Task: estimate the HSE06 ΔSCF on r²SCAN+rVV10 geometries result for an N atom (in a molecule with no bond to the surface; bonded to 2 C and Hf; one of 4 alike) of intact adsorbed Hf(NEtMe)4 on amorphous SiO2 with 4.1 Si-CH3 per nm² (coverage 0.69 per nm²) (remark: not checked against measurements; one small patch, and a learned potential made the glass).
Answer: E$_{B}$(N 1s) − E$_{B}$(N 1s of N bonded to 2 C and one Hf in gaseous TEMAH) -0.64 eV